First-principles data

a free-standing (110) film of 2 cation layers cut from tetragonal (P42/nmc) HfO2, indexed on a 3.6 × 3.6 × 5.2 Å cell, in-plane lattice relaxed, with areas as cut, bare, held to its symmetry by one-shot HSE06 on r2SCAN+rVV10 orbitals and geometries (remark: not checked against measurements) → energy of the uncleaved crystal above the bulk monoclinic phase (space group P21/c) 155.5 meV per cation